Simulation summary

HfIrAl2 (space group Cmcm), Ni substituting for Ir, 1 in 8 | r2SCAN+rVV10 | density of states within about 0.4 eV of the Fermi level 0.389 states/eV per atom
cubic Po1 Y1 (space group Fm-3m, No. 225), Bi dopant on a Po site (BiPo), Bi doping level: 25% | vdW-DF2 | density of states within about 0.4 eV of the Fermi level 0.604 states/eV per atom
monoclinic As3 Sb5 Sc10 Se2 (space group Pm, No. 6) | r2SCAN | density of states within about 0.4 eV of the Fermi level 0.301 states/eV per atom | energy of mixing from Sc5Sb4Se and Sc5As4Se in the I4/m structure 24.96 meV/atom
SrNiSnSi (space group Pm) | PBEsol | density of states within about 0.4 eV of the Fermi level 0.476 states/eV per atom | energy of mixing from SrNiSi2 and SrNiSn2 in the Cmcm structure 54.40 meV/atom
monoclinic Ni1 O6 Pb1 Tl2 (space group C2, No. 5), neutral vacant O site (VO) (site 2 of 3), supercell size: 30 atoms | r2SCAN+rVV10 | density of states within about 0.4 eV of the Fermi level 0.223 states/eV per atom | spin polarisation near the Fermi level -5.25 % | net spin moment of the cell 2 μB | largest spin moment on one atom 1.563 μB
monoclinic Ge3 Mo1 Nb4 (space group C2/c, No. 15), neutral Mo antisite on the Ge site (MoGe) (next to 2 Ge and 8 Nb), supercell size: 32 atoms | HSE12s | density of states within about 0.4 eV of the Fermi level 0.461 states/eV per atom
cubic Laves phase NbCr2, Ag dopant on a Nb site (AgNb), 1 in every 8 substituted | HSE03 | density of states within about 0.4 eV of the Fermi level 0.612 states/eV per atom
trigonal Cu3 In2 (space group P-3m1, No. 164), neutral vacant In site (VIn), supercell size: 45 atoms | HSE03 (remark: doubtful) | density of states within about 0.4 eV of the Fermi level 0.201 states/eV per atom
monoclinic N4 Ru1 Ti1 Zr2 (space group P21/m, No. 11), neutral Ti antisite on the Zr site (TiZr) (site 1 of 2), supercell size: 32 atoms | r2SCAN | density of states within about 0.4 eV of the Fermi level 0.258 states/eV per atom
tetragonal Al3 C1 Ni9 (space group P4/mmm, No. 123) | r2SCAN | density of states within about 0.4 eV of the Fermi level 0.582 states/eV per atom
hexagonal S8 Ta1 V2 W1 (space group P-6m2, No. 187) | rVV10 | density of states within about 0.4 eV of the Fermi level 0.391 states/eV per atom | spin polarisation near the Fermi level -25.44 % | largest spin moment on one atom 0.824 μB
cubic Cu3 O4 Sr1 (space group Pm-3n, No. 223), Ga dopant on a Cu site (GaCu), 1 in every 12 substituted | r2SCAN+SOC | density of states within about 0.4 eV of the Fermi level 0.380 states/eV per atom
monoclinic S2 Sc6 Se1 Te3 (space group C2/m, No. 12), Cl dopant on a S site (ClS), Cl doping level: 16.7% | PBEsol | density of states within about 0.4 eV of the Fermi level 0.473 states/eV per atom
trigonal Ga1 Sn2 Ti6 (space group P31m, No. 157), neutral H at an interstitial site (H_i), supercell size: 27 atoms | r2SCAN | density of states within about 0.4 eV of the Fermi level 0.774 states/eV per atom
Ba3YSb2O9 (space group P-3m1), neutral Ba vacancy (site 1 of 2), 30-atom cell | HSEsol | density of states within about 0.4 eV of the Fermi level 0.000 states/eV per atom
rhombohedral Fe9 Ti2 Y1 (space group R-3m, No. 166), neutral vacant Fe site (VFe) (10-fold site), supercell size: 36 atoms | PBEsol (remark: doubtful: it relaxed to a cell whose proportions differ from the given one's by over 8%) | density of states within about 0.4 eV of the Fermi level 1.041 states/eV per atom | spin polarisation near the Fermi level -6.53 % | net spin moment of the cell 36.39 μB | largest spin moment on one atom 2.032 μB
trigonal As2 C2 Mn1 Ti3 (space group P3m1, No. 156), neutral native As interstitial (As_i), supercell size: 32 atoms | PBEsol | density of states within about 0.4 eV of the Fermi level 0.505 states/eV per atom | spin polarisation near the Fermi level -15.13 % | net spin moment of the cell 4.788 μB | largest spin moment on one atom 1.339 μB
triclinic Al10 Au2 Mn1 (space group P1, No. 1), two solute atoms near each other | PBEsol | density of states within about 0.4 eV of the Fermi level 0.466 states/eV per atom | spin polarisation near the Fermi level -7.12 % | net spin moment of the cell 0.710 μB | largest spin moment on one atom 0.699 μB | interaction energy of the pair (negative for attraction) 0.153 eV
rhombohedral Cu1 Pd3 Se6 (space group R3, No. 146), Fe dopant on a Pd site (FePd) (site 1 of 3), 1 in every 12 substituted | PBEsol | density of states within about 0.4 eV of the Fermi level 0.479 states/eV per atom
orthorhombic Au1 Cu1 Lu2 (space group Pmc21, No. 26) | HSE06 | density of states within about 0.4 eV of the Fermi level 0.551 states/eV per atom
Ru3Rh2Co5 (space group P3m1) | PBEsol (remark: doubtful) | density of states within about 0.4 eV of the Fermi level 1.144 states/eV per atom | spin polarisation near the Fermi level -6.84 % | largest spin moment on one atom 1.747 μB
tetragonal Ag1 Pd5 (space group P4/mmm, No. 123) | PBEsol | density of states within about 0.4 eV of the Fermi level 1.422 states/eV per atom
orthorhombic Mo2 S8 Ta1 V1 (space group Pmm2, No. 25) | r2SCAN+rVV10 | density of states within about 0.4 eV of the Fermi level 0.470 states/eV per atom
monoclinic Al5 Co2 Rh3 (space group P2/m, No. 10) | r2SCAN | density of states within about 0.4 eV of the Fermi level 0.363 states/eV per atom